At the r2SCAN level, a neutral aluminum vacancy defect (Vac(Al)) (next to 9 Al and 3 Cd) in CdAl4 [R-3m, No. 166] (35-atom cell, Cd-rich) (remark: doubtful: it includes the strain energy of another functional's geometry) shows an E_f of 0.59 eV.
According to PBEsol, a neutral Si vacancy (next to 3 Ni, 1 Pt and 5 Ti) in Ti2PtNiSi2 [Pmn21] (24-atom cell, from the pure elements) has an E_f of 3.94 eV.
At the PBE level, NbW3S4Se4 [Cm, No. 8] (remark: doubtful) shows a near-Fermi-level density of states (DOS, window half-width ≈ 0.4 eV) of 0.259 states/eV per atom.
At the r2SCAN level, IrCuAl4 [R-3m, No. 166] (remark: doubtful: it includes the strain energy of another functional's geometry) shows a ΔHf of -0.50 eV atom⁻¹.
At the HSE06@PBE level, the (0001) phenacite-type Ge3N4 surface (6.2 Å film) shows a calculated smallest valence-to-conduction band gap at the same k-point of 2.394 eV.
At the PBE+D3(BJ) level, a sheet of BiSbSeTe2 [R3m] (2 layers) shows an avg. NN distance rNN of 3.013 Å, a z_max − z_min of the atomic positions of 17.06 Å and a mean interlayer distance of 9.905 Å.
According to PBE+D3(BJ), Te2S [C2, No. 5] has an avg. distance from S to its 2 NNs of 2.560 Å and an avg. distance from Te to its 2 NNs of 2.721 Å.
According to PBE, MgHf2O5 [Cmcm, No. 63] has a ΔHf of -3.35 eV atom⁻¹.